First-principles data

At the r2SCAN+rVV10 level, MoNS (R-3m) shows a net moment of 0.00 μB/atom.